Calculated properties

With HSE03, we obtain for neutral Ta on the Sn site (site 2 of 2) in Ta<sub>2</sub>Sn<sub>3</sub>Se<sub>10</sub> (P-3m1) (45-atom cell) a DOS within ~0.4 eV of E<sub>F</sub> of 0.275 states/eV per atom.
With HSE06, we obtain for a Sb substitutional on Ta in ferroelectric LiTaO<sub>3</sub> (1 in 14) a substitution energy of 5.58 eV.
With HSEsol, we obtain for the (100) surface of HfNb<sub>5</sub>C<sub>4</sub> (C2/m) (6.6 Å film) (remark: doubtful) a DOS within ~0.2 eV of E<sub>F</sub> of 0.617 states/eV per atom.
With PBEsol, we obtain for a neutral In vacancy in InGa3P3Sb (Pmm2) (32-atom cell, from the pure elements) a formation energy E<sub>f</sub> of 1.27 eV.
Calculations on a (10-10) film of WCr2 (about 8 Å thick, with Mo for the outermost Cr) with HSE06 yield a theoretical band gap E<sub>g</sub> of 0.00 eV.
With PBEsol, we obtain for Bi<sub>4</sub>Ta<sub>2</sub>O<sub>11</sub> (P-1) a theoretical widest band gap in the vicinity of the Fermi level of 2.781 eV and a theoretical energy separation between the highest filled and lowest empty states of 2.781 eV.
With r2SCAN, we obtain for a neutral Zn monovacancy in MgCdZnSe<sub>3</sub> (P3m1) (54-atom cell) a mean radial displacement of the defect's first coordination shell (positive outward) of 0.026 angstrom and a maximum host-atom displacement of 0.413 angstrom.
With MACE-MPA-0 (machine-learned potential), we obtain for Sc2Rh6B (Fm-3m) a VRH shear modulus G of 77.21 GPa, a VRH Young's modulus of 204.4 GPa, an elastic stiffness coefficient c<sub>11</sub> of 276.2 GPa, an elastic stiffness coefficient c<sub>12</sub> of 151.6 GPa, an elastic stiffness coefficient c<sub>44</sub> of 89.15 GPa and a Hill-averaged Poisson ratio of 0.324.
Calculations on the (001) surface of Ba<sub>2</sub>MgO<sub>3</sub> (C2/c) (18.7 Å film) with r2SCAN+D3(BJ) yield an E<sub>vac</sub> − E<sub>CBM</sub> of 1.04 eV.
With r2SCAN+SOC, we obtain for the (100) surface of ScPtIn<sub>2</sub> (I4/mmm) (4.5 Å film) (remark: doubtful) a DOS within ~0.2 eV of E<sub>F</sub> of 0.686 states/eV per atom.
With LAK, we obtain for Y3Al2N5 (Immm) (remark: doubtful: it includes the strain energy of another functional's geometry) a formation energy per atom of -1.30 eV/atom.
With LDA, we obtain for Fe<sub>2</sub>Pd<sub>12</sub>ZnHg (I4/mmm) a magnetic moment of 0.52 Bohr magnetons per atom.
Calculations on Hf<sub>3</sub>GeCN (P-3m1) with r2SCAN yield a DOS within ~0.4 eV of E<sub>F</sub> of 0.293 states/eV per atom.
With HSE06, we obtain for a Sn substitutional on Si in ilmenite-type ZnSiO<sub>3</sub> (25% Sn) a cell length a of 4.898 angstrom, a length of lattice vector c of 13.87 angstrom, an average distance from the dopant site to its 6 nearest neighbors of 2.013 angstrom and a per-atom volume change ΔV/V<sub>0</sub> of 7.022 %.
Calculations on Ag<sub>3</sub>Cu<sub>2</sub> (P4/mmm) with r2SCAN+SOC yield a DOS within ~0.2 eV of E<sub>F</sub> of 0.280 states/eV per atom.
With PBEsol, we obtain for Bi<sub>2</sub>AsS (R-3m) a volume per atom of 25.4 Å3/atom.
With HSE06, we obtain for the (110) surface of BaSnNb<sub>2</sub>O<sub>8</sub> (C2/m) (10.0 Å film) a mean nearest-neighbor separation of 1.913 angstrom, a z<sub>max</sub> − z<sub>min</sub> of the slab's atomic positions of 9.573 angstrom and a minimum nearest-neighbour distance of 1.762 angstrom.
Calculations on a Bi substitutional on Ge in thortveitite-type Sc<sub>2</sub>Ge<sub>2</sub>O<sub>7</sub> (1 in 6) with TASK yield a theoretical widest band gap in the vicinity of the Fermi level of 3.297 eV and a theoretical energy separation between the highest filled and lowest empty states of 0.977 eV.
With r2SCAN, we obtain for the (110) surface of Y<sub>4</sub>ZnAl (P4/mmm) (9.9 Å film) a mean nearest-neighbor separation of 3.069 angstrom, a z<sub>max</sub> − z<sub>min</sub> of the slab's atomic positions of 7.827 angstrom and a minimum nearest-neighbour distance of 3.039 angstrom.
With HISS, we obtain for a Co substitutional on Ga (6-fold site) in a sheet of Ga<sub>2</sub>S<sub>3</sub> (1 in 16) (remark: doubtful) an ionization potential (IP) of 7.64 eV.
Calculations on a neutral In-on-Te antisite (site 1 of 2) in In4TeSe2S (Pm) (32-atom cell, from the pure elements) with LDA (remark: doubtful: it includes the strain energy of another functional's geometry) yield a formation energy E<sub>f</sub> of 1.89 eV.
With PBEsol, we obtain for La6YS8 (I4/mmm) a DOS within ~0.4 eV of E<sub>F</sub> of 0.455 states/eV per atom.
Calculations on the (100) surface of BaCoO3 (Cmcm) (5.7 Å film) with PBEsol+DMFT yield a long-time d-shell moment in the paramagnet (maximum over sites) of 2.543 μ_B and a largest instantaneous d-shell magnetic moment of 2.744 μ_B.
Calculations on the (001) surface of Ca<sub>3</sub>Ag<sub>2</sub>F<sub>8</sub> (P2/m) (9.6 Å film) with HSE03+SOC yield a theoretical band gap E<sub>g</sub> of 4.14 eV.